Zn₂Al₂S₅ (space group I4̄m2, #119)
functional: r2SCAN
magnetic moment: 0.0 μB/atom

AgMo₂(PO₄)₃(1 0 0) surface (space group C2/c, #15)
functional: r2SCAN+rVV10
work function: 5.8 eV

ScTi₂N₂ (space group Immm, #71)
functional: r2SCAN
magnetic moment: 0.0 μB/atom

ScTiRu₄AlSi(1 1 2) surface (space group P4/mmm, #123)
functional: r2SCAN
surface energy: 2.2 J/m2

KLaO(CO₃) (space group P6̄m2, #187)
functional: PBEsol
theoretical band gap: 3.0 eV

Li₆MgTe₄ (space group P4₂/nmc, #137)
functional: r2SCAN+rVV10
density: 3.47 g/cm³
energy above competing phases: 17 meV/atom
cohesive energy: 3.09 eV/atom

AlIrTa₂O₈ (space group Cmm2, #35)
functional: HSE06
theoretical band gap: 2.7 eV

Co₃Ta₂Te₁₀ (space group C2/m, #12)
functional: r2SCAN+rVV10
shear modulus: 15 GPa
Young's modulus: 39 GPa

ordered Cs₁.₅K₀.₅LiPO₄ (space group P2₁/m, #11)
functional: r2SCAN
formation energy: -2.4 eV/atom

PdF₄ (space group Fdd2, #43)
functional: r2SCAN+rVV10
magnetic moment: 0.0 μB/atom

Lu₃TiO₆ (space group R3̄, #148)
functional: r2SCAN+U
volume: 13 Å³/atom

KCo2P2 (space group I4/mmm)
functional: r2SCAN
formation energy: -0.6 eV/atom